Calculated properties

r²SCAN gives neutral antisite Mg on the Ru sublattice (MgRu) in MgTaRu2 (Fm-3m, cubic) (32-atom host supercell) a mean outward shift of the defect site's first shell of neighbours of 0.073 Å and a largest shift of a host atom of 0.109 Å.

r²SCAN gives a neutral Pd vacancy in Rh2PdZn9 (P4/mmm) (48-atom cell) a mean outward shift of the defect site's first shell of neighbours of -0.030 Å and a largest shift of a host atom of 0.072 Å.

r²SCAN gives a neutral Sb vacancy in Ba2Mg4Sn3Sb (P-4m2) (40-atom cell) a mean outward shift of the defect site's first shell of neighbours of -0.089 Å and a largest shift of a host atom of 0.089 Å.

GGA-PBEsol gives a neutral Co vacancy (next to 9 Co and 3 Pd) in Co4PdNi (P-6m2) (54-atom cell) a mean outward shift of the defect site's first shell of neighbours of -0.013 Å and a largest shift of a host atom of 0.051 Å.